Task: estimate the r²SCAN result for ordered NbW₀.₈Mo₀.₂ (space group #123).
Answer: resistivity–mean free path product along the worst axis 8.90 ×10⁻¹⁶ Ω m²